Simulation summary

r2SCAN+rVV10 gives tetrakis(tert-butoxo)hafnium adsorbed on clean (110) surface of tungsten (1.48 nm² surface unit cell) a shortest distance from the molecule's Hf to the surface's W of 2.77 Å, a shortest distance from the molecule's O to the surface's W of 2.11 Å, an elongation of the molecule's most stretched Hf-O bond on adsorption of 15 % and a net Bader charge of the adsorbed molecule of -0.73 e.